We ran r2SCAN-D4//ωB97X-D3(BJ) on the gas-phase dissociative ionization e⁻ + AlH2(NEtMe2) → AlH2 + NEtMe2⁺ + 2 e⁻ (remark: not checked against measurements) and found that its thermodynamic energy threshold E_thr at 0 K is 8.56 eV.
We ran B2GP-PLYP-D3(BJ)//ωB97X-D3(BJ) on the gas-phase dissociative ionization e⁻ + HfCl4(SMe2) → HfCl4⁺ + Me2S + 2 e⁻ (remark: not checked against measurements) and found that its thermodynamic energy threshold E_thr at 0 K is 12.31 eV.
We ran ωB97M-V//ωB97X-D3(BJ) on the gas-phase dissociative ionization e⁻ + SnCl4(SMe2) → SnCl3(SMe2) + Cl⁺ + 2 e⁻ (remark: not checked against measurements) and found that its thermodynamic energy threshold E_thr at 0 K is 16.41 eV.
We ran CCSD(T)//ωB97X-D3(BJ) on the gas-phase dissociative electron attachment e⁻ + CH2tBu → Me2C=CH2 + CH3⁻ (parent molecule: neopentyl radical) (remark: not checked against measurements) and found that its thermodynamic energy threshold E_thr at 0 K is 0.78 eV.
When the gas-phase ion-pair dissociation e⁻ + B(SiH3)Cl2 → B(SiH3)Cl⁺ + Cl⁻ + e⁻ is calculated with r2SCAN-D4//ωB97X-D3(BJ) (remark: not checked against measurements), the thermodynamic energy threshold E_thr at 0 K is 8.42 eV.
We ran B2GP-PLYP-D3(BJ)//ωB97X-D3(BJ) on the polar dissociation of an isolated Zr(CF3)Cl3 molecule to ZrCl3⁺ and CF3⁻ by electron impact (remark: not checked against measurements) and found that its thermodynamic energy threshold E_thr at 0 K is 8.96 eV.
We ran PBE0-D3(BJ)//ωB97X-D3(BJ) on the gas-phase dissociative ionization e⁻ + TiO(OH)2 → Ti(OH)2 + O⁺ + 2 e⁻ (remark: not checked against measurements) and found that its thermodynamic energy threshold E_thr at 0 K is 20.43 eV.
We ran ωB97M-V//ωB97X-D3(BJ) on the gas-phase dissociative ionization e⁻ + SbH2(SiMe3) → SbH2 + SiMe3⁺ + 2 e⁻ (remark: not checked against measurements) and found that its thermodynamic energy threshold E_thr at 0 K is 8.70 eV.